First-principles data

At the HSE06 level, Sn$_{2}$HfS$_{6}$ (space group No. 162) shows a calculated least direct gap of 1.97 eV, a density of 4.18 g/cm³ and an energy above competing phases of 61 meV/atom.
At the r2SCAN level, the (011) face of Ga$_{3}$RbO$_{5}$ (space group No. 33) shows a surface energy of 0.8 J/m2.
According to r²SCAN+rVV10, Li8PbCd4Sn3Te16 (space group Pm) has an energy of formation of -0.6 eV/atom.
At the r²SCAN0 level, IrSbSi$_{22}$O$_{48}$ (space group No. 12) shows a calculated band gap of 5.5 eV.
At the r2SCAN level, SnCs$_{2}$F$_{4}$ (space group No. 42) shows a net moment of 0.0 μB/atom.
According to r2SCAN, ordered FeAs$_{0.25}$P$_{0.75}$ (space group No. 6) has a largest atomic moment of 1.42 μB, a magnetisation of 0.00 T, a size of the spin polarisation at Fermi level of 2 % and a lead of parallel spins over the best other order of -97 meV per magnetic atom.
According to r2SCAN, Bi$_{4}$Gd$_{4}$CaO$_{13}$ (space group No. 12) has a density of 6.96 g/cm³, an energy above competing phases of 54 meV/atom and a cohesive energy of 5.46 eV/atom.
At the the study of adsorption in HSE06+D4 (starting from r²SCAN+rVV10's structures) level, the (001) face of Ca$_{2}$SrGeI$_{2}$ (space group No. 5) (slab: large) shows an adsorption energy of CO by HSE06+D4 of -0.86 eV.
According to r2SCAN, Pd$_{7}$AgO$_{12}$ (space group No. 10) has a net moment of 0.0 μB/atom.
According to r2SCAN, Ba3Nb2O8 (space group R-3) has a calculated least direct gap of 5.45 eV.
According to r2SCAN, the (11$\bar{1}$) face of SnMgNa$_{2}$Si$_{4}$O$_{12}$ (space group No. 13) has an ionization energy of 5.9 eV.
At the r²SCAN+rVV10 level, BeRb$_{2}$SiTe$_{2}$Se$_{2}$ (space group No. 43) shows a density of 3.95 g/cm³, an energy above competing phases of 51 meV/atom and a cohesive energy of 3.47 eV/atom.
At the r2SCAN level, BaNbSbO6 (space group P312) shows a volume of 16 Å³/atom.
According to r²SCAN+rVV10, CuZnI3 (space group No. 20) has a volume of 32 Å³/atom.
At the r2SCAN level, the (100) face of Be$_{2}$CdS$_{3}$ (space group No. 36) shows an ionization energy of 7.0 eV.
At the r²SCAN+D4 level, BSe (boron monoselenide) (space group No. 160) shows a calculated least direct gap of 3.29 eV.